Crystal	Space group	System	Theory	N(E) within ~0.4 eV of E_F [states/eV per atom]
Ta3Al4C6	R-3m	at the lattice parameters of Al4Hf3C6	r²SCAN	0.202